formula; space group; system; method; electron affinity [eV]
CsTlF2; C2/m, monoclinic; (001) facet, d_slab = 10.8 Å; r2SCAN+D4; 1.54
RhAsP; P2_1/c, monoclinic; (010) facet, d_slab = 11.8 Å; SCAN+rVV10; 5.06
MgFeF4; C2/c, monoclinic; (001) facet, d_slab = 5.3 Å; r2SCAN+rVV10; 3.59
Cs4CrTe4; I-42m; (110) surface, 5.3 Å film; DFT-PBEsol; 2.98
Ca4GeS5; I4, tetragonal; (100) facet, d_slab = 8.9 Å; HLE16; 2.35
IrBiSe; P2_13, cubic; (001) facet, d_slab = 6.3 Å; HSE12s+SOC; 4.20
ordered W0.5Mo0.5S0.5Se1.5; P2/m, monoclinic; 2D slab, 2L; optB86b-vdW; 4.25
Ca2ZrO4; Pbam, orthorhombic; (100) facet, d_slab = 5.7 Å; DFT-HSE06; 2.84